r2SCAN+D3(BJ)-ATM predicts that C10H10Cl4N2Zn (P2_1/c) has an average electron effective mass of 4.40 mₑ.